{"formula": "WMo3C4", "sg": "P-6m2, No. 187", "case": "O_C center (next to 6 Mo), site fraction 1/12", "xc": "GGA-PBEsol", "energy of substitution [eV]": -2.29}
{"formula": "GeSi2N4", "sg": "Pm, No. 6", "case": "Sb_Ge center (site 2 of 2), site fraction 1/4", "xc": "MACE-MPA-0 (machine-learned potential)", "energy of substitution [eV]": 3.21}
{"formula": "BaSrLiReO6", "sg": "F-43m, No. 216", "case": "W_Re center, site fraction 1/4", "xc": "GGA-PBE", "remark": "doubtful", "energy of substitution [eV]": -0.79}
{"formula": "manganese diboride", "sg": "P6/mmm, No. 191", "case": "Ti_Mn center, site fraction 1/8", "xc": "SevenNet-l3i5 (machine-learned potential)", "remark": "not the ground state", "energy of substitution [eV]": -2.09}
{"formula": "NaAu2", "sg": "Fd-3m", "case": "Ga substituting for Au, 1 in 16", "xc": "GGA-PBE", "energy of substitution [eV]": -0.09}
{"formula": "ScGe2SbTe5", "sg": "P3m1, No. 156", "case": "In_Ge center (site 2 of 2), site fraction 1/8", "xc": "LDA", "remark": "doubtful: it includes the strain energy of another functional's geometry", "energy of substitution [eV]": -0.24}
{"formula": "cubic perovskite cesium calcium chloride", "sg": "Pm-3m, No. 221", "case": "Cd_Ca center, site fraction 1/7", "xc": "vdW-DF-cx", "remark": "doubtful: it includes the strain energy of another functional's geometry", "energy of substitution [eV]": 4.24}
{"formula": "Ti2Ru2IrRhAl2", "sg": "I4mm", "case": "Co substituting for Ir, 1 in 4", "xc": "GGA-PBEsol", "energy of substitution [eV]": 0.96}
{"formula": "WMoSeTe3", "sg": "P3m1, No. 156", "case": "Br_Te center (site 3 of 3), site fraction 1/12", "xc": "GGA-PBE", "remark": "doubtful: it includes the strain energy of another functional's geometry", "energy of substitution [eV]": 0.12}
{"formula": "Ba3TaTi2O9", "sg": "P-3m1", "case": "As substituting for O (next to 2 Ti), 1 in 18", "xc": "SevenNet-l3i5 (machine-learned potential)", "energy of substitution [eV]": 6.54}
{"formula": "NiCuSi", "sg": "F-43m, No. 216", "case": "Zn_Cu center, site fraction 1/8", "xc": "PET-OMat-S (machine-learned potential)", "energy of substitution [eV]": -0.32}
{"formula": "RuCoNiGe6", "sg": "P3m1, No. 156", "case": "As_Ge center (next to 1 Co, 6 Ge and 3 Ru), site fraction 1/24", "xc": "GGA-PBE", "energy of substitution [eV]": -0.05}